Simulation summary

Formula & System & Theory & Remark & Lattice thermal conductivity (LTC) at T = 200 K [W m-1 K-1] & Lattice thermal conductivity (LTC) at T = 400 K [W m-1 K-1] & Lattice thermal conductivity (LTC) at T = 600 K [W m-1 K-1] \\
\hline
4H-carborundum & As-for-Si substitution, 1×10²⁰ cm⁻³ defects of charge +1 on quasi-cubic Si sites of the 4H lattice, mean over crystal directions, ignoring scattering by free carriers & HSE06 (partly with r²SCAN force constants) + T-matrix and Boltzmann transport & the same calculation in r2SCAN missed its lab check on dopants that give free carriers; the defect's scattering is probably a little low & 417 & 175 & 117 \\